Calculated properties

At the HSE06 ΔSCF on r2SCAN+rVV10 geometries level, a surface Hf atom (bonded to 6 O, and to Cl of the adsorbate; 1.6 Å below the adsorbate-free surface's top heavy atom) beside intact adsorbed MoO2Cl2 on surface-hydroxylated m-HfO2(-111) (2.3 OH_t and 2.3 OH_br per nm²) (θ = 0.76 nm⁻²) (remark: its lab check passed, but had no case like this; its calibration, in a metal, may not carry over; less sure for a transition metal in a compound) shows a core-level Hf 4f7/2 binding energy (from the vacuum level of the adsorbate-free surface, calibrated to one measured line) of 21.50 eV.